First-principles data

crystal	space group	case	method	result
Lu2In2Te3Se	R3m	(01-18) surface	DFT-r2SCAN	E_surf 0.34 J/m²
PbBa2	#225	(111) surface	DFT-r2SCAN	E_vac − E_VBM 2.20 eV